Within r²SCAN+rVV10//rev-vdW-DF2, SiF$_{4}$ on the Si-terminated C49-TiSi$_{2}$(021) surface (a < c < b) (remark: the same calculation in rev-vdW-DF2 missed its lab check on binding energies) is found to have an adsorption free energy in the harmonic approximation at 200 °C and 10 Pa of 0.85 eV, an adsorption free energy in the harmonic approximation at 300 °C and 10 Pa of 1.06 eV and an adsorption free energy in the harmonic approximation at 400 °C and 10 Pa of 1.26 eV.

C on Si's site next to Sn on Si's site in α-quartz SiO2 (P3221) (charge +1, C1 symmetry) was studied in r2SCAN, where its average C–O bond length over 3 bonds to the defect C equals 1.280 Å and its total spin magnetic moment equals 1 Bohr magnetons.

gaseous ZrCp(NH2)2 (name: diamido(cyclopentadienyl)zirconium) was studied in B2GP-PLYP-D3(BJ)//ωB97X-D3(BJ) (remark: not checked against measurements), where its vertical ionization energy equals 5.60 eV and its first adiabatic ionization energy equals 5.56 eV.

Within r2SCAN, a Zn atom (bonded to 4 O; 3.39 Å from the defect) at an O vacancy holding two H (charge +2; as one H on metal and a hydroxyl; the missing O was bonded to 3 Ga; nearest metals Ga at 1.6 Å, Ga at 2.0 Å, Ga at 2.7 Å, Ga at 3.4 Å and Ga at 3.4 Å) in amorphous GaZnO_x (Ga/Zn = 2/1) (remark: not checked against measurements; a learned potential made the glass; includes a lasting rearrangement of the glass; without the cell's charged background, about 0.2 eV higher per unit of positive charge; with the core hole its sign may differ) is found to have a ΔE$_{B}$(Zn 1s, initial state) with respect to the pristine-film Zn average of 0.33 eV and a ΔE$_{B}$(Zn 1s, initial state) with respect to the same site in the defect-free cell of -0.08 eV.

Within vdW-DF2, Hf(OtBu)4 adsorbed on bare Cu(111) (molecular adsorption, coverage 0.67 nm⁻²) is found to have a shortest bond from adsorbate Hf to surface Cu of 3.14 Å.

gaseous MoMeCl5 was studied in PBE0-D3(BJ), where its dipole moment of the molecule, μ equals 1.97 D, its energy of the highest-lying occupied molecular orbital equals -8.02 eV, its theoretical HOMO/LUMO gap, ΔE$_{H}$-L equals 2.84 eV, its E$_{ZPVE}$ equals 114.7 kJ/mol, its standard entropy S° at 298 K equals 436 J/(mol K) and its strongest infrared absorption peak, harmonic wavenumber equals 408 cm-1.

NbNiSi (Pnma, #62) (r²SCAN meta-GGA geometry, axes labelled c, a, b from longest to shortest) was studied in LAK, where its product of bulk resistivity and electron mean free path for current along a, with constant mean free path equals 13.8 ×10⁻¹⁶ Ω m², its ρ₀λ product along b (constant mean free path approximation) equals 25.5 ×10⁻¹⁶ Ω m², its c-axis ρ₀λ figure of merit in the constant-mean-free-path approximation equals 18.6 ×10⁻¹⁶ Ω m² and its product of bulk resistivity and electron mean free path ρ$_{0λ}$ (constant λ, conductivity averaged over directions) equals 18.1 ×10⁻¹⁶ Ω m².

Within r²SCAN+rVV10, a surface W atom (bonded to H and 10 W, and to N of the adsorbate; 0.2 Å above the adsorbate-free surface's top heavy atom) beside reacted Ti(NMe2)4 (split into C8H23N4Ti (on W) and H (on W)) on pristine W(110) (0.88 nm⁻² coverage) (remark: other products may be lower) is found to have an internuclear distance of the tungsten-hydrogen bond of 1.89 Å, a W-W bond length (min) of 2.70 Å, a max. W-W bond distance of 3.33 Å and a length of the W-N bond to the adsorbed species of 2.24 Å.

Within CCSD(T)//ωB97X-D3(BJ), gas-phase negative ion formation via e⁻ + SiOI → SiI + O⁻ (remark: not checked against measurements) is found to have a thermodynamic threshold energy at 0 K of 4.21 eV.

The silicon-vacancy pair ($\mathrm{Si_{Al}}$–$\mathrm{v_{Al}}$) in corundum (Al$_{2}$O$_{3}$) (charge 0, spin 1, about C1 symmetry, nucleus: Al with 6 O at 1.84 to 1.99 Å, 1.87 Å from the atom with the most spin, mean of 2 alike) was studied in HSE06 (remark: the isotropic part lacks core polarization), where its ²⁷Al Fermi contact coupling A$_{iso}$ equals -9.70 MHz and its ²⁷Al dipolar hyperfine coupling b (A$_{∥}$ = a$_{iso}$ + 2b) equals 0.65 MHz.

An In atom (bonded to 5 O at 2.08 to 2.21 Å) in non-crystalline In–Ga–Zn oxide with [In]:[Ga]:[Zn] = 1:3:2 (non-defective cell, melt-quench realization 7) was studied in HSE06 on r²SCAN geometries (remark: such values missed their lab check, which had only other elements; a learned potential made the glass), where its ¹¹⁵In NQCC (C_Q) equals 270 MHz.

the homogeneous gas reaction in which Ga(CH$_{3}$)$_{3}$ and SiH(CH$_{3}$)$_{3}$ swap ligands to yield GaH(CH$_{3}$)$_{2}$ and Si(CH$_{3}$)$_{4}$ was studied in transition-state theory with Eckart tunneling on PW6B95-D3(BJ)//ωB97X-D3(BJ) (remark: not checked against measurements), where its decadic logarithm of the reaction rate constant in cm³ per molecule per second at 100 °C in the high-pressure limit equals -31.9, its decadic logarithm of the reaction rate constant in cm³ per molecule per second at 200 °C in the high-pressure limit equals -28.4, its decadic logarithm of the reaction rate constant in cm³ per molecule per second at 300 °C in the high-pressure limit equals -26.1 and its decadic logarithm of the reaction rate constant in cm³ per molecule per second at 400 °C in the high-pressure limit equals -24.5.

An O atom (bonded to 1 In, 2 Ga and 1 Zn; 3.89 Å from the defect) at interstitial H (charge -1; as a hydroxyl; nearest metals Zn at 2.5 Å, In at 2.7 Å, In at 2.8 Å, Ga at 2.9 Å and Zn at 2.9 Å) in non-crystalline In–Ga–Zn oxide with [In]:[Ga]:[Zn] = 2:2:1 was studied in HSE06 on r²SCAN geometries (remark: such values missed their lab check; a learned potential made the glass; it may ionize in a larger cell; metals trap two of the electrons, and in HSE06 such forms are almost never as stable as charge +1; includes a lasting rearrangement of the glass), where its C_Q(¹⁷O) equals -1.46 MHz.

Within r²SCAN+rVV10, AlN(10-10), with one OH on each top Al and one H on each top N, after adsorbing 8.6 HF per nm² (cell area 0.93 nm²) (remark: a rebuilt layer, which a real surface needn't reach; the starting surface has a lower form) is found to have an average Bader charge, before surface modification, on surface N atoms that receive 1 added H of -2.50 e, a post-modification mean Bader charge of surface N bound to 1 added H of -2.04 e, an avg. N-Al back bond length, surface before modification, intact bonds, surface N with 1 added H of 1.883 Å and a final mean length of surviving N–Al back bonds at surface N coordinated by 1 added H of 1.930 Å.

the C$_{2}$H$_{2}$* + O* → CHC* + OH* step on the (111) surface of Ir was studied in harmonic transition-state theory on optB88-vdW//rev-vdW-DF2 (remark: the same calculation in rev-vdW-DF2 missed its lab check on barriers), where its base-10 logarithm of the per-site forward rate constant in s⁻¹ at 200 °C and unit coverages equals -4.0, its base-10 logarithm of the per-site forward rate constant in s⁻¹ at 300 °C and unit coverages equals -1.0, its base-10 logarithm of the per-site forward rate constant in s⁻¹ at 400 °C and unit coverages equals 1.2 and its log10 of the reverse rate constant in s⁻¹ at 300 °C, per site at unit coverages equals 5.8.

Within ωB97M-V//ωB97X-D3(BJ), gas-phase negative ion formation via e⁻ + SF$_{2}$Cl → SF$_{2}$ + Cl⁻ (remark: not checked against measurements) is found to have a thermodynamic threshold energy at 0 K of -2.52 eV.